First-principles data

When ZrFe4P2 in P42/mnm is calculated with DFT (r2SCAN), the density ρ is 6.96 g cm⁻³, the energy above the lowest-energy combination of other phases is -23 meV atom⁻¹, the atomisation energy per atom is 5.06 eV atom⁻¹ and the DOS at the Fermi level is 0.55 per eV per atom.
When NaIn3As2Te2 in #26 is calculated with r2SCAN+rVV10, the density ρ is 4.96 g cm⁻³ and the atomisation energy per atom is 3.04 eV atom⁻¹.
In the lab, ZrSe2 (P-3m1) shows a density of 5.47 g/cm³. When 1T-ZrSe2 is calculated with optB86b-vdW, the density ρ is 5.49 g cm⁻³ and the energy above the lowest-energy combination of other phases is -89 meV atom⁻¹.
When Zr2Ir2Sn in #71 is calculated with DFT (r2SCAN), the density ρ is 11.88 g cm⁻³, the energy above the lowest-energy combination of other phases is 134 meV atom⁻¹, the atomisation energy per atom is 6.53 eV atom⁻¹ and the DOS at the Fermi level is 0.85 per eV per atom.
We ran DFT (r2SCAN) on CaFe2Cl6 in P-31m and found that its density ρ is 2.91 g cm⁻³, its energy above the lowest-energy combination of other phases is 16 meV atom⁻¹ and its atomisation energy per atom is 3.76 eV atom⁻¹.
We ran DFT (r2SCAN) on NaLiBa2F6 in #148 and found that its density ρ is 5.02 g cm⁻³ and its atomisation energy per atom is 4.90 eV atom⁻¹.
When M-fergusonite ErNbO4 is calculated with DFT (r2SCAN), the density ρ is 7.48 g cm⁻³ and the energy above the lowest-energy combination of other phases is -112 meV atom⁻¹.
We ran DFT (r2SCAN) on Ra2FeWO6 in #139 and found that its density ρ is 9.24 g cm⁻³, its energy above the lowest-energy combination of other phases is 34 meV atom⁻¹ and its atomisation energy per atom is 5.82 eV atom⁻¹.
We ran DFT (r2SCAN) on Zr3Cd in Pm-3m and found that its density ρ is 7.27 g cm⁻³, its energy above the lowest-energy combination of other phases is 18 meV atom⁻¹, its atomisation energy per atom is 4.61 eV atom⁻¹ and its DOS at the Fermi level is 0.74 per eV per atom.
When GdAuSi in #194 is calculated with DFT (r2SCAN), the density ρ is 9.98 g cm⁻³, the atomisation energy per atom is 4.92 eV atom⁻¹ and the DOS at the Fermi level is 0.34 per eV per atom.
When (S4)(AsF6)2 in #2 is calculated with r2SCAN+D4, the density ρ is 2.75 g cm⁻³ and the energy above the lowest-energy combination of other phases is 4 meV atom⁻¹.
We ran DFT (r2SCAN) on ScPaF8 in #112 and found that its density ρ is 5.97 g cm⁻³, its energy above the lowest-energy combination of other phases is 3 meV atom⁻¹ and its atomisation energy per atom is 5.83 eV atom⁻¹.
We ran DFT (r2SCAN) on ScMgIn in #216 and found that its density ρ is 3.92 g cm⁻³, its energy above the lowest-energy combination of other phases is 168 meV atom⁻¹ and its atomisation energy per atom is 2.93 eV atom⁻¹.
When MnCrBr4 in #18 is calculated with r2SCAN+U+rVV10, the density ρ is 4.45 g cm⁻³ and the energy above the lowest-energy combination of other phases is 40 meV atom⁻¹.
We ran r2SCAN+rVV10 on ordered Rb0.5Na2.5As in #156 and found that its density ρ is 2.59 g cm⁻³, its energy above the lowest-energy combination of other phases is 31 meV atom⁻¹ and its atomisation energy per atom is 2.07 eV atom⁻¹.
We ran DFT (r2SCAN) on TaW2C3 in P63/mmc and found that its density ρ is 15.13 g cm⁻³, its energy above the lowest-energy combination of other phases is 212 meV atom⁻¹, its atomisation energy per atom is 7.92 eV atom⁻¹ and its DOS at the Fermi level is 0.26 per eV per atom.